First-principles data

crystal; space group; functional; theoretical bandgap [eV]
YB6; Pm-3m; DFT-PBEsol; 0.00